Relaxed structures from a DFT study of these cases:
- an N vacancy with added O near the interface of Al2O3 on Al0.25Ga0.75N(0001)
- an N vacancy near the interface of Al2O3 on Al0.25Ga0.75N(0001)

They can include metastable forms and reference structures, such as a clean host or a free molecule. Learned potentials proposed many of the starting structures, and made any amorphous part.

A periodic cell (Al71Ga56H4N74O80, charge -1), relaxed in HSE06:
285
Lattice="11.4785 0 0 -0.4415 11.47 0 -0.3357 -0.4538 23.5157" pbc="T T T"
N 3.494 0.888 0.01
N 5.579 3.185 0.037
N 8.729 2.403 0.146
N 2.529 4.004 0.114
N 10.951 4.799 0.113
N 7.845 5.502 0.066
N 0.803 10.092 0.06
N 0.36 1.686 0.197
N 4.711 6.299 0.201
N 6.924 8.596 0.182
N 3.95 9.333 0.248
N 6.541 0.167 0.31
N 1.737 7.088 0.283
N 10.043 7.849 0.327
N 9.12 10.923 0.322
Al 5.178 1.463 0.72
Ga 2.186 2.184 0.72
Ga 7.354 3.725 0.68
Ga 10.481 3.011 0.751
Ga 4.319 4.473 0.76
Ga 1.223 5.261 0.805
Ga 9.574 6.005 0.81
Ga 6.539 6.769 0.781
Ga 2.569 10.627 0.756
Ga 10.961 11.344 0.807
Al 8.291 0.724 0.873
Al 3.488 7.58 0.85
Ga 0.357 8.357 0.859
Ga 8.669 9.098 0.901
Al 5.668 9.839 0.855
N 8.257 0.691 2.744
N 5.181 1.404 2.657
N 2.159 2.179 2.689
N 10.525 2.979 2.701
N 7.413 3.739 2.67
N 4.315 4.508 2.711
N 6.526 6.808 2.732
N 3.401 7.572 2.734
N 5.664 9.893 2.733
N 2.556 10.677 2.71
N 10.957 11.378 2.747
N 1.244 5.314 2.756
N 9.619 6.025 2.762
N 0.399 8.319 2.797
N 8.729 9.099 2.814
Al 6.518 0.184 3.313
Al 3.449 0.941 3.324
Ga 8.743 2.484 3.347
Ga 5.648 3.217 3.29
Ga 2.555 3.984 3.343
Ga 0.374 1.705 3.357
Ga 10.956 4.756 3.384
Ga 7.838 5.515 3.356
Ga 4.755 6.296 3.355
Al 1.687 7.055 3.383
Ga 10.075 7.817 3.39
Ga 6.957 8.588 3.408
Ga 3.872 9.38 3.351
Ga 0.82 10.128 3.407
Ga 9.173 10.898 3.395
N 6.557 0.169 5.194
N 3.425 0.914 5.226
N 5.665 3.259 5.227
N 0.329 1.73 5.309
N 8.797 2.487 5.301
N 2.554 3.987 5.288
N 10.94 4.718 5.34
N 7.824 5.564 5.304
N 4.8 6.335 5.309
N 1.675 7.048 5.281
N 10.049 7.854 5.337
N 3.846 9.407 5.296
N 0.845 10.145 5.348
N 9.191 10.848 5.342
N 6.998 8.574 5.354
Ga 5.224 1.454 5.811
Ga 8.299 0.689 5.92
Al 10.52 2.965 5.946
Ga 7.429 3.749 5.905
Ga 4.328 4.519 5.884
Ga 9.617 6.04 5.923
Al 6.538 6.819 5.912
Ga 3.438 7.607 5.928
Ga 0.363 8.348 5.949
Al 8.743 9.099 5.937
Ga 5.638 9.885 5.915
Al 2.573 10.668 5.945
Ga -0.073 -0.069 5.975
Ga 2.123 2.196 5.957
Ga 1.239 5.26 5.959
N 5.301 1.498 7.69
N 7.472 3.732 7.848
N 4.274 4.512 7.822
N 6.538 6.821 7.798
N 8.756 9.113 7.832
N 2.592 10.663 7.839
N -0.042 -0.041 7.931
N 8.318 0.714 7.872
N 2.085 2.232 7.913
N 10.519 2.914 7.853
N 1.268 5.236 7.935
N 9.634 6.031 7.861
N 3.44 7.654 7.881
N 0.362 8.342 7.896
N 5.586 9.89 7.859
Al 8.762 2.462 8.448
Ga 5.656 3.251 8.406
Ga 4.758 6.312 8.414
Ga 6.957 8.637 8.443
Ga 6.516 0.218 8.477
Al 0.364 1.7 8.543
Al 2.587 3.954 8.491
Ga 10.918 4.727 8.499
Ga 7.854 5.54 8.466
Ga 1.688 7.069 8.51
Ga 10.066 7.813 8.505
Al 3.848 9.427 8.498
Ga 9.209 10.901 8.511
Ga 3.585 1.014 8.585
Ga 0.85 10.132 8.556
N 8.761 2.481 10.329
N 5.606 3.3 10.337
N 4.751 6.286 10.334
N 6.438 0.21 10.434
N 2.635 3.958 10.415
N 7.804 5.544 10.412
N 6.914 8.705 10.379
N 3.807 9.444 10.408
N 0.266 1.693 10.499
N 10.867 4.705 10.469
N 1.685 7.034 10.484
N 10.033 7.759 10.453
N 0.805 10.018 10.524
N 9.195 10.894 10.46
Ga 4.893 1.48 10.767
Ga 7.381 3.711 10.904
Ga 1.225 5.209 10.888
Ga 8.231 0.706 11.046
Al 10.427 2.945 11.042
Al 4.385 4.552 10.98
Ga 6.492 6.868 10.952
Ga 3.489 7.603 10.984
Ga 8.725 9.118 11.002
Al 5.568 9.935 10.995
Ga 0.304 8.237 11.139
Ga -0.078 -0.178 11.197
Ga 1.973 2.275 11.182
Ga 9.523 6.007 11.164
Al 2.447 10.483 11.315
O 2.999 0.766 11.359
H 8.307 0.759 12.586
O 7.35 3.401 12.745
O 4.739 4.769 12.742
O 1.111 5.048 12.715
O 6.606 7.333 12.723
O 5.327 9.889 12.742
O 4.736 2.062 12.776
O 3.882 7.464 12.788
O 9.064 8.958 12.829
O 10.384 3.01 12.871
O 9.011 6.111 13.014
O -0.257 10.74 13.019
O 1.82 2.555 13.074
O 0.211 7.888 13.052
O 2.536 10.396 13.103
Al 5.694 3.363 13.58
Al 8.159 7.639 13.552
Al 0.465 3.64 13.707
Al 5.333 8.27 13.695
Al 8.745 2.85 13.75
Al 3.994 6.019 13.801
Al 0.829 6.406 13.794
Al 3.338 2.159 13.906
Al 4.15 10.674 13.873
Al 10.565 9.19 13.955
Al 1.152 11.076 14.224
O 8.711 1.272 14.627
O -0.362 5.364 14.615
O 2.404 6.166 14.658
O 5.553 0.38 14.803
O 4.157 3.512 14.834
Al 9.328 5.701 14.795
O 6.981 8.532 14.758
O 3.129 0.665 14.917
O 5.114 6.741 14.921
O 4.325 9.267 14.922
O 9.593 7.588 15.006
O 0.476 0.751 15.124
O 6.71 2.895 15.058
O 9.034 3.95 15.062
O 9.471 10.185 15.129
O 0.697 9.593 15.161
Al 10.188 0.434 15.265
Al 7.053 1.071 15.412
O 0.778 3.354 15.438
O 7.532 5.838 15.554
Al 8.003 9.528 15.842
Al 6.507 7.219 16.008
Al 7.5 4.119 16.177
Al 4.522 0.748 16.324
Al -0.136 4.735 16.357
Al 2.357 6.33 16.425
O 7.264 10.995 16.404
Al 0.542 1.921 16.571
Al 4.348 3.837 16.568
Al 4.036 9.008 16.591
O 10.305 1.281 16.788
O 9.748 5.686 16.849
O 2.515 8.082 16.751
Al 0.974 9.07 16.798
O 0.744 6.127 16.894
Al 9.63 7.465 16.918
O 6.154 1.332 17.017
O 7.98 8.17 16.995
O 3.805 2.242 17.123
O 5.925 4.389 17.224
O 5.314 7.916 17.24
O 3.269 5.091 17.292
O 10.794 8.754 17.335
O 3.944 10.66 17.296
O -0.224 3.407 17.589
O 8.482 3.695 17.676
Al 7.157 0.282 17.915
O 1.502 1.33 18.026
Al 9.606 2.38 17.96
O 1.56 9.794 18.372
O 8.479 1.093 18.647
Al 9.072 5.235 18.572
Al 3.246 2.222 18.8
O 9.715 7.106 18.894
Al 5.881 4.53 19.039
Al 5.067 7.571 18.959
Al 10.266 9.192 19.002
Al 1.513 -0.096 19.111
O 5.894 10.705 19.081
O 2.097 3.584 19.227
Al 2.924 5.207 19.243
O 8.675 10.014 19.227
Al 4.076 10.569 19.207
O -0.641 10.91 19.197
O 4.646 5.908 19.306
O 3.741 8.727 19.257
Al 0.266 3.348 19.354
O 1.684 6.554 19.368
O 3.391 0.519 19.475
O 10.538 2.05 19.498
O 4.775 3.187 19.527
O 10.631 4.834 19.528
Al 1.944 8.357 19.531
Al 9.833 0.38 19.565
O 7.513 5.113 19.577
Al -0.187 6.566 19.703
Al 7.096 9.607 19.727
O 6.49 8.014 19.816
O 0.12 8.419 19.968
O 1.582 -0.353 21.022
O 6.707 2.004 21.22
O 0.538 3.516 21.227
O 3.04 5.034 21.174
O 3.98 10.526 21.185
O 9.274 0.52 21.29
O 2.05 8.584 21.346
O 3.401 2.198 21.43
Al 5.217 2.855 21.418
O 5.783 4.675 21.429
Al 3.181 0.372 21.546
O 8.924 3.767 21.478
Al 7.578 5.042 21.517
O 10.817 6.287 21.469
O 7.222 9.676 21.498
O 8.013 6.84 21.605
O 4.817 7.555 21.592
O 10.013 9.191 21.616
Al 0.474 9.511 21.631
Al 2.235 3.551 21.748
Al 10.584 4.465 21.71
Al 8.325 2.038 21.769
Al 6.621 7.99 21.757
Al 4.461 5.81 21.851
Al 3.669 8.921 21.902
Al 9.623 7.455 22.017
Al 8.739 10.389 22.022
H 0.016 1.21 22.693
H 6.235 -0.308 22.802
H 1.369 6.659 22.78

A periodic cell (Al71Ga56H4N74O80, charge -1), relaxed in HSE06:
285
Lattice="11.4785 0 0 -0.4415 11.47 0 -0.3357 -0.4538 23.5157" pbc="T T T"
N 3.489 0.886 0.002
N 5.572 3.18 0.024
N 8.719 2.399 0.141
N 2.525 3.999 0.108
N 10.946 4.797 0.103
N 7.838 5.497 0.056
N 0.797 10.092 0.051
N 0.353 1.684 0.187
N 4.708 6.292 0.19
N 6.917 8.595 0.175
N 3.945 9.331 0.243
N 6.532 0.165 0.306
N 1.732 7.084 0.267
N 10.037 7.847 0.316
N 9.11 10.922 0.317
Al 5.17 1.459 0.717
Ga 2.179 2.179 0.715
Ga 10.473 3.007 0.741
Ga 7.345 3.72 0.679
Ga 4.316 4.466 0.756
Ga 1.217 5.257 0.795
Ga 9.567 6.002 0.801
Ga 6.534 6.765 0.773
Al 3.483 7.574 0.837
Ga 0.352 8.353 0.844
Ga 2.562 10.625 0.751
Ga 10.953 11.342 0.798
Al 8.279 0.72 0.872
Ga 8.663 9.094 0.893
Al 5.662 9.837 0.852
N 8.237 0.684 2.746
N 5.167 1.395 2.658
N 2.15 2.169 2.687
N 10.511 2.971 2.69
N 7.393 3.728 2.672
N 4.312 4.492 2.709
N 1.234 5.305 2.743
N 6.518 6.8 2.724
N 3.394 7.56 2.72
N 5.658 9.891 2.733
N 2.547 10.669 2.708
N 10.943 11.371 2.737
N 9.606 6.015 2.751
N 0.389 8.307 2.781
N 8.72 9.091 2.805
Al 6.5 0.182 3.325
Al 3.439 0.931 3.325
Ga 0.36 1.699 3.342
Ga 8.731 2.478 3.343
Ga 5.635 3.197 3.308
Ga 2.546 3.979 3.331
Ga 4.748 6.283 3.345
Ga 3.865 9.365 3.335
Ga 10.944 4.748 3.371
Ga 7.827 5.503 3.351
Al 1.679 7.045 3.365
Ga 10.064 7.807 3.377
Ga 6.95 8.579 3.399
Ga 0.803 10.117 3.387
Ga 9.159 10.891 3.385
N 6.525 0.174 5.224
N 3.405 0.895 5.244
N 0.309 1.722 5.297
N 8.782 2.477 5.299
N 5.646 3.217 5.264
N 2.546 3.98 5.28
N 10.925 4.707 5.327
N 7.81 5.544 5.303
N 4.795 6.315 5.3
N 1.665 7.036 5.262
N 10.035 7.838 5.325
N 6.99 8.56 5.347
N 3.842 9.384 5.283
N 0.823 10.127 5.33
N 9.171 10.837 5.335
Ga 8.287 0.682 5.917
Ga 5.184 1.43 5.88
Ga 2.093 2.199 5.925
Al 10.503 2.959 5.936
Ga 7.415 3.733 5.911
Ga 4.319 4.506 5.883
Ga 1.223 5.253 5.941
Ga 9.604 6.026 5.916
Al 6.53 6.805 5.904
Ga 3.429 7.581 5.909
Ga 0.348 8.327 5.931
Al 8.735 9.085 5.925
Ga 5.633 9.867 5.905
Al 2.552 10.624 5.901
Ga 11.388 -0.079 5.954
N 5.172 1.446 7.842
N 10.499 2.906 7.846
N 4.272 4.494 7.827
N 6.535 6.806 7.792
N 8.756 9.101 7.822
N 2.572 10.597 7.807
N -0.053 -0.047 7.912
N 8.289 0.707 7.876
N 2.062 2.227 7.916
N 7.439 3.702 7.865
N 1.255 5.226 7.918
N 9.621 6.013 7.858
N 3.437 7.624 7.864
N 0.351 8.318 7.882
N 5.59 9.875 7.855
Ga 3.404 0.916 8.43
Ga 5.629 3.237 8.436
Ga 4.76 6.297 8.412
Ga 6.966 8.617 8.433
Ga 6.51 0.189 8.498
Al 0.329 1.693 8.538
Al 8.752 2.451 8.451
Al 2.575 3.972 8.477
Ga 10.912 4.718 8.498
Ga 7.845 5.524 8.464
Ga 1.683 7.053 8.504
Ga 10.062 7.794 8.502
Al 3.865 9.376 8.462
Ga 0.811 10.098 8.531
Ga 9.2 10.888 8.495
N 8.775 2.478 10.336
N 4.776 6.274 10.335
N 5.605 3.267 10.379
N 2.656 3.978 10.394
N 7.817 5.541 10.417
N 6.945 8.696 10.371
N 3.864 9.415 10.365
N 9.235 10.879 10.446
N 6.487 0.199 10.467
O 3.38 0.829 10.497
N 0.293 1.693 10.493
N 10.875 4.703 10.473
N 1.696 7.035 10.482
N 10.064 7.762 10.454
N 0.863 10.049 10.503
Ga 7.41 3.724 10.917
Ga 1.231 5.209 10.885
Ga 8.313 0.689 11.047
Al 10.447 2.946 11.04
Al 4.384 4.56 10.989
Ga 6.509 6.867 10.955
Ga 3.499 7.588 10.969
Ga 8.754 9.109 10.996
Al 5.606 9.905 10.985
Ga 5.186 1.517 11.067
Ga 2.042 2.266 11.11
Ga 0.341 8.257 11.147
Al 2.556 10.559 11.129
Ga -0.043 -0.174 11.188
Ga 9.543 6.013 11.171
H 8.364 0.755 12.588
O 1.141 5.005 12.721
O 6.606 7.344 12.726
O 5.351 9.895 12.728
O 7.328 3.366 12.756
O 4.739 4.766 12.757
O 3.881 7.478 12.778
O 9.071 8.965 12.827
O 4.729 2.034 12.865
O 10.393 2.993 12.873
O 2.604 10.79 12.912
O 1.851 2.457 13.034
O 9 6.113 13.016
O -0.236 10.73 13.002
O 0.229 7.886 13.066
Al 5.688 3.398 13.637
Al 8.163 7.65 13.554
Al 8.753 2.849 13.746
Al 0.485 3.594 13.687
Al 5.329 8.283 13.69
Al 3.988 6.037 13.802
Al 0.829 6.382 13.786
Al 4.186 10.728 13.821
Al 10.58 9.204 13.939
Al 3.312 2.183 14.001
Al 1.14 11.167 14.199
O 8.686 1.283 14.634
O -0.369 5.356 14.605
O 2.403 6.172 14.656
O 5.544 0.396 14.818
Al 9.324 5.705 14.795
O 6.97 8.557 14.757
O 4.147 3.55 14.859
O 5.104 6.775 14.917
O 4.253 9.303 14.863
O 3.092 0.706 15.008
O 9.588 7.597 14.999
O 0.435 0.802 15.08
O 6.684 2.913 15.096
O 9.017 3.954 15.054
O 0.758 9.663 15.135
O 9.481 10.195 15.121
Al 10.164 0.448 15.266
Al 7.042 1.086 15.436
O 0.825 3.36 15.42
O 7.519 5.848 15.549
Al 8.011 9.538 15.839
Al 6.51 7.237 16.007
Al 7.498 4.137 16.19
Al -0.127 4.741 16.34
Al 4.507 0.752 16.351
Al 2.351 6.346 16.424
O 7.272 11.006 16.404
Al 4.028 9.025 16.549
Al 0.542 1.931 16.563
Al 4.354 3.862 16.6
O 2.512 8.098 16.734
O 10.303 1.282 16.79
O 9.744 5.69 16.828
Al 0.989 9.114 16.775
O 0.739 6.133 16.887
Al 9.641 7.472 16.907
O 6.148 1.327 17.036
O 7.985 8.176 16.986
O 3.818 2.266 17.143
O 5.93 4.415 17.246
O 5.307 7.945 17.221
O 3.268 5.117 17.297
O 10.808 8.772 17.303
O 3.948 10.656 17.293
O -0.22 3.41 17.564
O 8.487 3.703 17.673
Al 7.162 0.28 17.925
O 1.499 1.332 18.007
Al 9.606 2.385 17.958
O 1.564 9.807 18.363
O 8.48 1.102 18.648
Al 9.076 5.245 18.562
Al 3.265 2.238 18.822
O 9.723 7.118 18.866
Al 5.06 7.584 18.942
Al 10.274 9.205 18.976
Al 1.515 -0.084 19.101
Al 5.885 4.548 19.067
O 5.897 10.7 19.081
O 2.099 3.593 19.214
Al 2.921 5.221 19.242
O 8.678 10.018 19.207
Al 4.077 10.567 19.206
O -0.639 10.92 19.183
Al 0.27 3.359 19.338
O 4.643 5.923 19.306
O 3.736 8.731 19.257
O 1.681 6.564 19.36
O 3.394 0.524 19.463
O 10.545 2.06 19.487
O 4.779 3.196 19.534
O 10.637 4.843 19.501
Al 1.94 8.368 19.523
Al 9.838 0.387 19.56
O 7.526 5.124 19.576
Al -0.187 6.574 19.69
Al 7.103 9.6 19.718
O 6.487 8.012 19.802
O 0.116 8.428 19.952
O 1.579 -0.347 21.012
O 6.707 2.005 21.21
O 0.538 3.526 21.213
O 3.037 5.037 21.168
O 3.976 10.528 21.179
O 9.276 0.523 21.282
O 2.043 8.59 21.338
O 3.393 2.199 21.414
Al 5.217 2.853 21.422
O 5.785 4.68 21.409
Al 3.176 0.373 21.543
O 8.925 3.765 21.468
Al 7.583 5.045 21.516
O 10.808 6.289 21.451
O 7.226 9.673 21.486
O 8.01 6.844 21.598
O 4.814 7.559 21.587
O 10.012 9.196 21.609
Al 0.468 9.518 21.623
Al 2.231 3.554 21.744
Al 10.582 4.466 21.706
Al 8.322 2.037 21.765
Al 4.46 5.813 21.841
Al 6.616 7.99 21.751
Al 3.664 8.923 21.896
Al 9.619 7.459 22.008
Al 8.736 10.392 22.017
H 0.012 1.208 22.683
H 6.224 -0.309 22.798
H 1.365 6.654 22.764

A periodic cell (Al71Ga56H4N74O80, net moment 1 μB), relaxed in HSE06:
285
Lattice="11.4785 0 0 -0.4415 11.47 0 -0.3357 -0.4538 23.5157" pbc="T T T"
N 3.487 0.887 0.015
N 5.572 3.18 0.041
N 2.525 4 0.119
N 10.946 4.796 0.115
N 7.838 5.497 0.069
N 0.797 10.092 0.064
N 0.353 1.684 0.201
N 8.719 2.4 0.153
N 4.707 6.292 0.204
N 6.916 8.595 0.186
N 6.531 0.165 0.319
N 1.731 7.083 0.28
N 10.036 7.846 0.327
N 3.942 9.33 0.253
N 9.11 10.923 0.328
Al 5.169 1.46 0.726
Ga 2.179 2.18 0.723
Ga 7.344 3.72 0.686
Ga 10.472 3.007 0.75
Ga 4.316 4.466 0.765
Ga 1.217 5.256 0.803
Ga 9.566 6.001 0.808
Ga 6.534 6.765 0.78
Al 3.482 7.574 0.846
Ga 2.562 10.625 0.758
Ga 10.952 11.341 0.806
Al 8.279 0.72 0.881
Ga 0.351 8.353 0.852
Ga 8.662 9.095 0.899
Al 5.66 9.837 0.86
N 5.166 1.395 2.672
N 2.149 2.17 2.7
N 10.51 2.971 2.703
N 7.393 3.728 2.685
N 4.31 4.492 2.724
N 6.517 6.8 2.735
N 3.393 7.561 2.732
N 5.655 9.891 2.745
N 2.546 10.67 2.72
N 10.943 11.372 2.749
N 8.236 0.684 2.758
N 1.234 5.304 2.755
N 9.606 6.014 2.762
N 0.388 8.308 2.792
N 8.719 9.091 2.815
Al 6.499 0.183 3.333
Al 3.438 0.932 3.332
Ga 0.359 1.699 3.349
Ga 8.73 2.477 3.349
Ga 5.634 3.196 3.314
Ga 2.544 3.979 3.339
Ga 4.748 6.284 3.349
Ga 3.864 9.366 3.341
Ga 10.944 4.748 3.377
Ga 7.826 5.504 3.355
Al 1.677 7.045 3.372
Ga 10.063 7.807 3.38
Ga 6.948 8.579 3.403
Ga 0.803 10.116 3.393
Ga 9.158 10.89 3.39
N 6.522 0.177 5.235
N 3.403 0.897 5.257
N 0.309 1.722 5.309
N 8.781 2.477 5.31
N 5.644 3.217 5.275
N 2.543 3.979 5.293
N 10.924 4.707 5.337
N 7.809 5.545 5.31
N 4.793 6.315 5.308
N 1.663 7.036 5.272
N 10.033 7.838 5.332
N 3.839 9.385 5.294
N 0.822 10.127 5.34
N 9.17 10.838 5.343
N 6.987 8.562 5.354
Ga 8.286 0.681 5.92
Ga 5.182 1.432 5.884
Ga 2.09 2.198 5.928
Al 10.501 2.959 5.941
Ga 7.415 3.734 5.913
Ga 4.318 4.508 5.886
Ga 1.22 5.254 5.945
Ga 9.603 6.026 5.918
Al 6.529 6.806 5.907
Ga 3.428 7.58 5.911
Ga 0.345 8.326 5.933
Al 8.734 9.085 5.927
Ga 5.632 9.867 5.907
Al 2.549 10.624 5.907
Ga 11.386 -0.08 5.957
N 4.271 4.496 7.831
N 6.534 6.807 7.797
N 8.755 9.1 7.826
N 2.569 10.602 7.82
N -0.056 -0.048 7.918
N 8.286 0.707 7.882
N 5.168 1.448 7.851
N 2.061 2.226 7.927
N 10.5 2.905 7.855
N 7.438 3.702 7.87
N 1.254 5.225 7.925
N 9.62 6.013 7.862
N 3.435 7.624 7.867
N 0.35 8.317 7.884
N 5.588 9.877 7.859
Ga 3.402 0.92 8.418
Ga 5.63 3.242 8.434
Ga 4.76 6.3 8.412
Ga 6.965 8.618 8.435
Ga 6.508 0.188 8.496
Al 0.327 1.69 8.54
Al 8.75 2.45 8.455
Al 2.575 3.974 8.477
Ga 10.909 4.719 8.502
Ga 7.844 5.526 8.465
Ga 1.681 7.054 8.503
Ga 10.059 7.794 8.503
Al 3.864 9.376 8.463
Ga 0.804 10.095 8.532
Ga 9.197 10.886 8.497
N 8.775 2.473 10.34
N 4.773 6.277 10.335
N 5.602 3.27 10.376
N 2.657 3.975 10.395
N 7.814 5.54 10.417
N 6.942 8.7 10.372
N 3.86 9.421 10.365
N 9.226 10.882 10.448
N 6.468 0.203 10.465
O 3.372 0.849 10.492
N 0.301 1.686 10.497
N 10.875 4.701 10.476
N 1.697 7.035 10.48
N 10.065 7.762 10.454
N 0.86 10.052 10.501
Ga 7.411 3.725 10.917
Ga 1.23 5.211 10.888
Al 10.448 2.942 11.045
Al 4.386 4.565 10.993
Ga 6.508 6.869 10.959
Ga 3.499 7.593 10.97
Ga 8.751 9.107 11.002
Al 5.602 9.905 10.99
Ga 8.302 0.688 11.054
Ga 5.191 1.527 11.063
Ga 2.034 2.279 11.111
Ga 0.34 8.255 11.149
Al 2.553 10.563 11.122
Ga -0.053 -0.182 11.193
Ga 9.541 6.014 11.175
H 8.328 0.725 12.594
O 7.322 3.356 12.749
O 1.153 5 12.718
O 6.608 7.351 12.725
O 5.343 9.908 12.73
O 4.718 2.027 12.844
O 4.737 4.764 12.758
O 3.885 7.487 12.773
O 9.076 8.96 12.826
O 10.392 2.987 12.871
O 2.604 10.804 12.896
O 1.855 2.445 13.019
O 9.003 6.111 13.012
O -0.233 10.725 12.998
O 0.237 7.878 13.056
Al 5.684 3.388 13.639
Al 8.166 7.648 13.559
Al 0.48 3.599 13.691
Al 5.333 8.294 13.696
Al 8.746 2.847 13.752
Al 3.996 6.047 13.798
Al 0.838 6.377 13.789
Al 4.176 10.737 13.831
Al 3.309 2.168 14.001
Al 10.581 9.193 13.951
Al 1.136 11.159 14.202
O 8.69 1.277 14.627
O -0.363 5.337 14.591
O 2.414 6.171 14.649
O 5.545 0.408 14.815
Al 9.331 5.702 14.799
O 6.975 8.561 14.756
O 4.155 3.525 14.854
O 5.11 6.783 14.914
O 4.252 9.31 14.866
O 3.098 0.685 14.996
O 9.603 7.596 14.992
O 0.438 0.798 15.08
O 6.696 2.911 15.087
O 9.02 3.953 15.052
O 0.754 9.65 15.129
O 9.483 10.194 15.12
Al 10.166 0.447 15.269
Al 7.048 1.084 15.44
O 0.839 3.353 15.416
O 7.523 5.851 15.54
Al 8.014 9.541 15.843
Al 6.516 7.24 16.01
Al 7.501 4.139 16.189
Al -0.118 4.74 16.339
Al 4.516 0.752 16.359
Al 2.36 6.349 16.42
O 7.274 11.009 16.408
Al 0.546 1.93 16.568
Al 4.353 3.857 16.599
Al 4.033 9.029 16.555
O 2.519 8.1 16.73
O 10.306 1.289 16.787
O 9.751 5.687 16.817
Al 0.991 9.106 16.776
O 0.74 6.149 16.856
Al 9.649 7.469 16.911
O 6.154 1.331 17.037
O 7.991 8.171 16.98
O 3.817 2.261 17.141
O 5.931 4.413 17.238
O 5.312 7.947 17.223
O 3.267 5.112 17.291
O 10.807 8.775 17.304
O 3.953 10.658 17.298
O -0.209 3.413 17.564
O 8.491 3.706 17.672
Al 7.165 0.282 17.932
O 1.505 1.329 18.008
Al 9.608 2.387 17.961
O 1.563 9.803 18.364
Al 9.078 5.246 18.564
O 8.484 1.104 18.652
Al 3.263 2.235 18.821
O 9.724 7.109 18.86
Al 5.062 7.585 18.946
Al 10.278 9.213 18.977
Al 1.519 -0.086 19.105
Al 5.885 4.547 19.061
O 5.899 10.703 19.088
O 2.101 3.592 19.22
Al 2.921 5.221 19.247
O 8.68 10.018 19.216
Al 4.08 10.567 19.215
O -0.637 10.925 19.187
Al 0.272 3.362 19.344
O 4.643 5.921 19.303
O 3.736 8.73 19.263
O 1.677 6.563 19.355
O 3.394 0.523 19.471
O 10.548 2.063 19.488
O 4.78 3.196 19.534
O 10.639 4.842 19.503
Al 1.938 8.366 19.528
Al 9.84 0.392 19.569
O 7.525 5.12 19.578
Al -0.19 6.573 19.697
Al 7.104 9.603 19.728
O 6.486 8.015 19.811
O 0.112 8.427 19.957
O 1.579 -0.348 21.019
O 6.705 2.004 21.224
O 0.539 3.528 21.221
O 3.037 5.039 21.174
O 3.975 10.527 21.189
O 9.279 0.525 21.292
O 2.04 8.586 21.345
O 3.396 2.201 21.425
Al 5.217 2.855 21.423
O 5.783 4.68 21.42
Al 3.176 0.373 21.549
O 8.925 3.766 21.478
Al 7.581 5.044 21.518
O 10.804 6.288 21.459
O 7.227 9.673 21.497
O 8.008 6.842 21.607
O 4.813 7.557 21.599
O 10.014 9.196 21.624
Al 0.468 9.517 21.631
Al 10.582 4.465 21.715
Al 8.321 2.038 21.774
Al 2.233 3.555 21.751
Al 6.615 7.991 21.758
Al 4.46 5.812 21.853
Al 3.661 8.921 21.903
Al 9.618 7.459 22.017
Al 8.738 10.393 22.026
H 0.011 1.208 22.698
H 6.223 -0.308 22.811
H 1.365 6.654 22.777
